Formula, Symmetry, Theory, Remark, Formation energy per atom [eV per atom]
Sn2Si4GeC, Pm, HSE, doubtful: it includes the strain energy of another functional's geometry, 0.35
BaAl4O7, C2/c, WC, doubtful: it includes the strain energy of another functional's geometry, -3.08
intermetallic Hf3TiAu4, Fmm2, r²SCAN, -, -0.50
intermetallic Mg4Bi3, I-43d, GGA-PBEsol, -, -0.20
CuAgBiO3 (copper silver bismuth oxide), Pc, GGA-PBEsol, -, -0.65
NbAu, Cmme, MS-PBEl, doubtful: it includes the strain energy of another functional's geometry, -0.18
Zr4NS, I41md, r²SCAN, -, -1.24
K2CdGeSeS3, Cm, PBEsol+D3(BJ), doubtful: it includes the strain energy of another functional's geometry, -0.98
HfZrSnS6 (hafnium zirconium tin sulfide), R3, optB88-vdW, doubtful: it includes the strain energy of another functional's geometry, -1.28
Hf2ZrNi2Pd2As4, Fmm2, HSE, -, -0.86
LaLu2NbO7 (lanthanum lutetium niobium oxide), Cmcm, HSE, -, -3.50
intermetallic Ca4Ag3Bi, R-3m, DFT-LDA, doubtful: it includes the strain energy of another functional's geometry, -0.46